DFT results

| compound | symmetry | case | method | remark | energy of substitution [eV] |
|---|---|---|---|---|---|
| A15 GeV₃ | - | Pd dopant on a Ge site, 1 in 8 | r2SCAN | - | 0.92 |
| NbPd₆Sc | P4/mmm, no. 123 | Pt dopant on a Pd site (next to 4 Nb and 8 Pd), 1 in 24 | PBEsol | - | -0.38 |
| BeHgS₂ | I4̄2d, no. 122 | Ag dopant on a Be site, 1 in 8 | PBEsol | - | 2.98 |
| BC₄LiN₄ | P4̄3m, no. 215 | Ga dopant on a B site, 1 in 4 | SevenNet-0+D3(BJ) (machine-learned potential) | - | 2.12 |
| GeLaPd₂Sb | Cmme, no. 67 | Pb dopant on a Ge site, 1 in 6 | HSE06 | - | 0.85 |
| ordered Si₁.₅Sn₀.₅C | P3m1, no. 156 | B dopant on a C site (site 2 of 4), 1 in 12 | MACE-MPA-0 (machine-learned potential) | - | -0.10 |
| stibnite Sb2S3 | Pnma | Ir substituting for Sb (3-fold site), 1 in 24 | rVV10 | - | 0.98 |
| Cu₃SbSe₄ | I4̄2m, no. 121 | Ru dopant on a Sb site, 1 in 4 | r2SCAN | - | 0.42 |
| ε-InSe | - | Mo dopant on an In site (site 2 of 2), 1 in 16 | HSE06 | doubtful: it includes the strain energy of another functional's geometry | 2.77 |
| Co₃Se₄ | I4₁/amd, no. 141 | Sb dopant on a Se site, 1 in 16 | LDA | doubtful: it includes the strain energy of another functional's geometry | 0.81 |
| rutile GeO2 | P42/mnm | Ru substituting for Ge, 1 in 8 | PBEsol | - | 2.46 |
| Al₅InP₄Sb₂ | P3m1, no. 156 | Ge dopant on a Sb site (next to 1 Al and 3 In), 1 in 6 | PET-MAD-S 1.6 (machine-learned potential) | - | 0.16 |